Simulation summary

Si-I, substitutional boron impurity neighboring a substitutional gold impurity, charge 0, spin 1, about C1 symmetry, nucleus: Si with 4 Si at 2.35 to 2.36 Å, 6.82 Å from the atom with the most spin by DD-PBE0 on HSE06 geometries (remark: the ground state is unsure) -> net spin within the atom's Voronoi cell 0.034 electrons
monoclinic HfO2, tantalum-on-hafnium substitution, charge -1, spin 1, about C1 symmetry, nucleus: Ta with 7 O at 2.10 to 2.26 Å, part of the defect and with the most spin by r2SCAN on HSE06 geometries -> net spin within the atom's Voronoi cell 1.208 electrons
β-Si3N4, antimony-on-nitrogen substitution, charge -1, spin 1/2, on the N site with 3 Si at a mean 1.74 Å, about Cs symmetry, nucleus: Si with 4 N at 1.73 to 1.74 Å, 4.59 Å from the atom with the most spin by PBEsol on HSE06 geometries (remark: this charge is never the stable one) -> net spin within the atom's Voronoi cell 0.019 electrons
4H-SiC (P63mc), B on C's site next to F on C's site, 4H polytype, charge +1, spin 1/2, on the quasi-cubic site of C and the quasi-cubic site of C, about C1 symmetry, nucleus: Si with 2 C at 1.83 to 1.84 Å and 1 B at 1.87 Å, 3.42 Å from the atom with the most spin by DD-PBE0 on HSE06 geometries (remark: this charge is never the stable one) -> net spin within the atom's Voronoi cell 0.143 electrons
Si2N2O (Cmc2_1, #36), titanium-on-silicon substitution, charge -2, spin 1, about C1 symmetry, nucleus: Si with 3 N at 1.64 to 1.76 Å and 1 O at 1.65 Å, 2.98 Å from the atom with the most spin, mean of 2 alike by PBEsol on HSE06 geometries (remark: this charge is never the stable one; the ground state is unsure) -> net spin within the atom's Voronoi cell 0.026 electrons
2H-AlN, nitrogen on the aluminum site, charge -3, spin 1/2, about C1 symmetry, nucleus: Al with 4 N at 1.81 to 1.90 Å, 2.89 Å from the atom with the most spin by HSE06 -> net spin within the atom's Voronoi cell 0.017 electrons, s-projected spin magnetization within the atom's PAW sphere -0.002 electrons, Nd↑ − Nd↓ in the atom's PAW sphere 0.007 electrons
α-quartz SiO2 (P3221), B on Si's site next to C on O's site, charge 0, spin 1/2, about C1 symmetry, nucleus: Si with 3 O at 1.62 to 1.63 Å and 1 C at 1.85 Å, 1.85 Å from the atom with the most spin by r2SCAN on HSE06 geometries -> net spin within the atom's Voronoi cell 0.028 electrons